{"formula": "La3Ge2Si4", "sg": "C2/m", "xc": "DFT (r2SCAN)", "EFG V_zz (Ge) [×10²¹ V/m²]": -9.68, "electric field gradient asymmetry η at the germanium nucleus": 0.53, "magnitude of the Ge quadrupole coupling constant [MHz]": 45.9, "highest NQR transition frequency for Ge [MHz]": 7.47}
{"formula": "IrPtTe3", "sg": "R-3m", "xc": "r²SCAN+rVV10", "Pt 5d projected DOS at the Fermi level (states/eV per Pt atom)": 0.23, "Ir 5d projected DOS at the Fermi level (states/eV per Ir atom)": 0.46, "Te 5s projected DOS at the Fermi level (states/eV per Te atom)": 0.018, "Te 5p projected DOS at the Fermi level (states/eV per Te atom)": 0.58}
{"formula": "Hf3Co2In3", "sg": "P-62m", "xc": "DFT (r2SCAN)", "rigidity modulus [GPa]": 69.4, "elastic modulus (E) [GPa]": 175, "Poisson's ratio (μ)": 0.26, "calculated density [g/cm3]": 11.2, "bulk modulus of elasticity [GPa]": 123, "universal anisotropy index A^U": 0.16}
{"formula": "InWOF2", "sg": "P4/mmm", "xc": "r²SCAN+U", "convex hull distance ΔE_hull [meV atom⁻¹]": 460, "calculated density [g/cm3]": 7.80}